Computed values

crystal & case & functional & remark & result \\
\hline
($\bar{1}$11) facet of monoclinic HfO$_{2}$ hydroxylated to 2.3 terminal and 2.3 bridging OH sites per nm² & band of the rock of CH2 bonded to C and Zn (one mode per cell) at the reacting site after the step O-H* + ZnEt2 → O-ZnEt* + C2H6, 1.3 nm² supercell & rev-vdW-DF2 & not checked against measurements; the product may have lower forms & I$_{IR}$ per cell (E ⊥ surface) 22 km/mol \\
Si(001)-2x1 with a chemisorbed Cl layer & band of the symmetric Si-Cl stretch of Cl bonded to Si (mixed with the Ge-Si stretch of Si bonded to three Cl and Ge; skeletal bend at Si bonded to three Cl and Ge; one mode per cell) at the reacting site after the step SiCl2(g) + Cl* → SiCl3* (at a surface Ge atom next to Ge), 2.4 nm² supercell & rev-vdW-DF2 & not checked against measurements; the product may have lower forms & I$_{IR}$ per cell (E ⊥ surface) 18 km/mol \\
H-covered 4H-SiC(0001) & band of the Si-H stretch of SiH bonded to three C (one mode per cell) at the reacting site before the step SiH3(g) + H* → SiH4(g) (at a surface Si atom), 1.0 nm² cell & r2SCAN+rVV10 & not checked against measurements & I$_{IR}$ per cell (E ⊥ surface) 17 km/mol \\
hydroxylated α-cristobalite SiO$_{2}$(101) (single silanols, 4.9 OH/nm²) & band of the antisymmetric C-H stretch of CH3 bonded to C (2 modes per cell) at the reacting site after the step O-H* + Si(nPr)Cl3 → O-Si(nPr)Cl2* + HCl, 1.6 nm² supercell & GGA-PBEsol & not checked against measurements; the product may have lower forms & I$_{IR}$ per cell (E ⊥ surface) 13 km/mol \\
hydroxylated α-Al2O3(0001), with 15.3 bridging OH per nm² & band of the bend of OH bonded to two Al and Mo (the 2nd highest in wavenumber of 4 such; one mode per cell) at the reacting site after the step O-H* + MoOCl4 → O-MoOCl3* + HCl, 1.4 nm² cell & GGA-PBEsol & not checked against measurements; the product may have lower forms; rough, from few k-points & integrated IR absorption intensity per cell, summed over both in-plane polarisations 240 km/mol \\
otherwise H-terminated Ge(110) & band of the Ge-H stretch of GeH bonded to three Ge (one mode per cell) at the reacting site before the step SiH3CH3(g) → SiH2CH3* + H* (at two bonded surface atoms (bare Ge and bare Ge)), 1.4 nm² supercell & rev-vdW-DF2 & not checked against measurements & I$_{IR}$ per cell (E ⊥ surface) 14 km/mol \\
AlN(0001) covered by 3/4 ML OH + 1/4 ML H$_{2}$O at Al atop sites & band of the O-H stretch of hydrogen-bonded OH2 bonded to Al (the 4th highest in wavenumber of 6 such; one mode per cell), 1.0 nm² supercell & r2SCAN+rVV10 & not checked against measurements; the slab has an unscreened polarization field; noisy force constants & I$_{IR}$ per cell (E ⊥ surface) 3.0 km/mol \\
β-Si$_{3}$N$_{4}$(0001) functionalized with NH$_{2}$ at 6.0/nm² and NH at 6.0/nm² & band of the skeletal bend at Mo bonded to five C and N (mixed with the skeletal bend at C bonded to Mo and O; 2 modes per cell) at the reacting site after the step Mo(CO)6 → Mo(CO)5* + CO, 1.5 nm² supercell & GGA-PBEsol & not checked against measurements; the product may have lower forms & I$_{IR}$ per cell (E ⊥ surface) 29 km/mol \\
(2×1)-reconstructed Si$_{0.5}$Ge$_{0.5}$(100) surface with each dimer atom capped by a single H & band of the Ge-H stretch of GeH bonded to Ge and two Si (one mode per cell) at the reacting site after the step Si-H* + MoO2Cl2 → Si-MoO2Cl* + HCl, 1.2 nm² supercell & r2SCAN+rVV10 & not checked against measurements; this method's intensities are noisy on Si and Ge, and weak ones by twofold or more; one random arrangement of the alloy; the product may have lower forms & I$_{IR}$ per cell (E ⊥ surface) 13 km/mol \\